[harmonic transition-state theory on rev-vdW-DF2] reaction Ru(EtCp)(dmpd)* → Ru(dmpd)* + (EtCp)* on Ru(0001) precovered with 1.3 (EtCp) per nm², 1.59 nm² cell, dmpd: 2,4-dimethylpentadienyl (remark: this method missed its lab check on clean surfaces' barriers; any barrier to entering the layer is left out; DFT didn't follow the whole path; the saddle is mainly another motion than the bond's breaking; may be too fast, as any rise to the separated fragments isn't counted): log10 of the unblocked reaction probability per gas-surface encounter at 300 °C (no blocking by the layer) = -3.8
[r2SCAN with HSE06 band edges] C (Fd-3m), Sn on C's site, with the pure elements as reservoirs (remark: not converged with the cell's size; not checked against measurements): defect formation energy E^f for a mid-gap Fermi level = 14.20 eV, q minimizing the formation energy E_f(q) at E_F = E_g/2 above the VBM = 0.00 e
[r2SCAN+rVV10] antiparallel bilayer of boron phosphide on MoS2 with its upper layer shifted 5/6 of the cell's long diagonal from AbA Ac stacking, sites lettered from the bottom, anions in capitals, strained to a common lattice, AbA Ba is at 1/3 (remark: not checked against measurements): energy relative to AbA Ba stacking = 5.57 meV per unit cell, interlayer distance between facing atomic planes = 3.578 Å, ΔV (top vacuum − bottom vacuum) = 167.4 mV
[LAK] Al on Ta's site in a stack of amorphous Al2O3 between TaN(001) electrodes with 4.8 more O per nm², in the electrode's outer plane at interface 1, at a site bonded to 5 N + 1 O, 8.0×10¹³ per cm² (remark: one site in one model): net Bader charge of the Al atom = 2.53 e